Calculated properties

According to r²SCAN, nitrogen atom in an interstitial hole at the Σ5 (210)[001] symmetric tilt coincidence-site-lattice boundary in CsCl-structure NiAl (ground-state interstitial site, Γ = 1/0.73 atoms/nm²) (remark: not checked against measurements) has a segregation energy from the NiAl lattice interior, interstitial reference site (negative = stable segregation) of -1.76 eV.